We ran GFN1-xTB (tight binding) on TaIr7 in Fm-3m (remark: without LO-TO splitting) and found that its maximum zone-center phonon frequency (no LO-TO splitting) is 152 1/cm.
When ordered Al0.5Ga0.5Te in Cm is calculated with TASK, the hole conductivity effective mass (directional harmonic mean) is 0.409 m₀.
When YTaBi2O8 in Imm2 is calculated with PBEsol, the m_e* is 0.64 m₀.
We ran rev-vdW-DF2 on W3VSe8 in P-6m2 (-0.8% biaxial strain in the (10-10) plane) and found that its lattice parameter c is 25.84 Å, its crystal density is 8.404 g/cc, its mean nearest-neighbour distance is 2.527 Å, its minimum first-shell distance around V is 2.484 Å, its maximum first-shell V–neighbour separation r_max is 2.490 Å and its out-of-plane strain ε_⊥ for the (10-10) orientation is 0.252 %.
We ran PBEsol on Nb2PdTe4 in C2/m and found that its unit cell dimension a is 14.58 Å, its b-axis length is 3.601 Å, its lattice parameter c is 6.735 Å, its crystal density is 8.301 g/cc, its mean nearest-neighbour distance is 2.739 Å and its interaxial angle β in the conventional cell is 114.8 degrees.
When inverse Heusler Mn2CoAl in F-43m is calculated with PBEsol (remark: doubtful), the maximum spin magnetic moment on a single atom is 2.420 μB.
We ran HLE17 on Ag3SO4F in P-43m (biaxially strained by -2.4% in the (001) plane) and found that its calculated direct gap E_g,dir is 3.699 eV.
When Y3Ni2MnAl3 in P-62m (120° magnetic spiral) is calculated with LDA, the maximum spin magnetic moment on a single atom is 1.871 μB.
We ran r²SCAN on FeCoB2 in Pmc2_1 and found that its magnetic moment per atom is 0.3 μB/atom.
When Nb3Co4Ge2Si2 in Immm is calculated with HSE06, the DOS near E_F (about ±0.4 eV) is 0.340 states/eV per atom.
We ran SevenNet-l3i5 (machine-learned potential) on HfZrCo2Pt2Zn2 in P-4m2 (remark: without LO-TO splitting) and found that its maximum zone-center phonon frequency (no LO-TO splitting) is 176 1/cm.
We ran vdW-DF2 on In3Ga5Sb5As3 in Pmm2 (biaxially strained by +0.5% in the (100) plane) and found that its calculated E_g is 0.0 eV.
We ran PET-OMat-S (machine-learned potential) on TiVWCo9 in R3m (remark: without LO-TO splitting) and found that its maximum zone-center phonon frequency (no LO-TO splitting) is 295 1/cm.
When CoCu3In2 in Cm is calculated with HSE06, the magnetic moment per atom is 0.3 μB/atom.
We ran MN15 on wurtzite MgSe in P6_3mc (under uniaxial strain of -2.25% in the [11-20] direction) and found that its atomic volume is 26 Å³/atom.
When PuSe2 in P4/nmm (biaxially strained by +1% in the (001) plane) is calculated with PBEsol, the atomic volume is 22 Å³/atom.